Computed values

[HISS] IrRhGe2 (P2_1/c), superlattice with 2/2 periodicity: density of states within about 0.4 eV of the Fermi level = 0.363 states/eV per atom